Computed values

With revPBE, we obtain for LiAlSi2O6 [C2/c] a bulk modulus of 120 GPa. When LiAlSi2O6 (C2/c) is measured, the bulk modulus is 123.5 GPa (spodumene, single crystal, 298 K, adiabatic). Calculations on cubic Laves phase GdAl₂ with B3LYP yield a bulk modulus of 75 GPa. Experimentally, it has a bulk modulus of 78 GPa.